compound, symmetry, system, measured, functional, remark, result
barium zirconium oxide (BaZrO3), "I4/mcm, tetragonal", -, BaZrO3 (Pm-3m): density 6.26 g/cm³ (pycnometry), GGA-PBEsol, -, theoretical density 6.296 g/cm3; mean nearest-neighbour distance 2.240 Å; a-axis length 5.899 Å; unit-cell edge length c 8.384 Å; average nearest-neighbor distance around Zr (CN = 6) 2.096 Å
Sn2S3Te, Imm2, "(110) surface, 16.3 Å film", -, GGA-PBE, -, surface energy 0.22 J m-2
MoWGeSi3, "P4mm, tetragonal", "(110) surface, 4.6 Å film", -, GGA-PBEsol, -, electronic DOS in a window of about ±0.2 eV centered on the Fermi energy 0.764 states/eV per atom
PbGeSSe, "Pmn2_1, orthorhombic", "(100) surface, 8.0 Å film", -, GGA-PBEsol, -, CBM depth below vacuum 3.81 eV
hafnium(III) nitride (HfN), "P6_3/mmc, hexagonal", "point defect V_Hf⁰, 36-atom cell", -, GGA-PBEsol, "doubtful: the average over energy may be far from the value at the Fermi level itself, and can even change the other way", electronic DOS in a window of about ±0.4 eV centered on the Fermi energy 0.243 states/eV per atom
RuO2, P42/mnm, "(001) surface, 4.6 Å film", -, LDA, doubtful: it includes the strain energy of another functional's geometry, surface energy 2.59 J m-2
Al4GaP5, "Imm2, orthorhombic", -, -, r2SCAN+rVV10, -, E_f -0.69 eV atom⁻¹
Zn2HgCd2Se4S, "Cm, monoclinic", -, -, GGA-PBE, -, E_f -0.56 eV atom⁻¹
nickel monosilicide (NiSi), "Pmmn, orthorhombic", "point defect Pt_Ni, 1 in 16", -, r2SCAN+SOC, -, electronic DOS in a window of about ±0.4 eV centered on the Fermi energy 0.279 states/eV per atom
Si6GeC2Sn3, "Cm, monoclinic", -, -, SevenNet-0 (machine-learned potential), doubtful: it relaxed to a cell whose proportions differ from the given one's by over 8%, volume per atom 19.2 Å³ per atom
thallium bismuth ditelluride (TlBiTe2), "R-3m, rhombohedral", "(11-20) surface, 11.2 Å film", -, revPBE, doubtful, workfunction 4.09 eV
NbMoN2, P-6m2, -, -, GGA-PBEsol, -, volume per atom 10.1 Å³ per atom
PbSiGe2, "R3m, rhombohedral", "(11-20) surface, 6.3 Å film", -, GGA-PBE, -, mean nearest-neighbour distance 2.485 Å; slab thickness d between the centres of the outermost atoms 5.254 Å; shortest interatomic contact 2.373 Å
IrO2, P42/mnm, "Ta substituting for Ir, 1 in 8", -, SCAN, doubtful: it includes the strain energy of another functional's geometry, substitution energy E_sub -6.40 eV
Sc2Y2Si3, "P-6m2, hexagonal", "(11-20) surface, 9.4 Å film", -, GGA-PBEsol, -, mean nearest-neighbour distance 2.636 Å; slab thickness d between the centres of the outermost atoms 7.874 Å; shortest interatomic contact 2.501 Å
WMoS3Te, P3m1, "neutral S-on-Mo antisite (site 1 of 2), 36-atom cell, from the pure elements", -, r²SCAN, doubtful: it includes the strain energy of another functional's geometry, formation enthalpy 6.44 eV
TiHfN2Cl2, "Pmm2, orthorhombic", "point defect V_N⁰ (site 1 of 2), 24-atom cell", -, PBE+D3(BJ), -, average outward displacement of the defect's nearest neighbors 0.081 Å; largest atomic shift in the host crystal 0.164 Å
L12-ordered CuAu3, -, -, -, LDA, -, average vF 8.248 10⁵ m/s
Nb3Ta3C2B4, "P-3m1, trigonal", -, -, GGA-PBEsol, -, electronic DOS in a window of about ±0.4 eV centered on the Fermi energy 0.316 states/eV per atom
Sn2S3Se, "Cm, monoclinic", "2D sheet, 2 layers", -, HSE06@PBE, doubtful, ionisation energy 6.98 eV
SnSi2Ge3, "Pmn2_1, orthorhombic", "(100) surface, 4.1 Å film, hydrogen-capped", -, HSE06@PBE, -, ionisation energy 5.39 eV
CdO, Fm-3m, "(001) surface, 18.8 Å film", "bulk CdO (Fm-3m): optical gap 2.1 eV (mostly optical gaps, may exceed electronic gap)", r2SCAN+D3(BJ), -, theoretical band gap Eg 0.17 eV
rhombohedral elemental antimony, "R-3m, rhombohedral", "point defect Bi_Sb, 1 in 32", -, r²SCAN, -, a-axis length 4.350 Å; unit-cell edge length c 11.60 Å; mean dopant–neighbour distance over the 6 closest atoms 3.224 Å; relative change in volume per atom 0.641 %
VTiS2Se2, -, 2D sheet, -, GGA-PBEsol, -, total magnetic moment per atom 0.09 Bohr magnetons per atom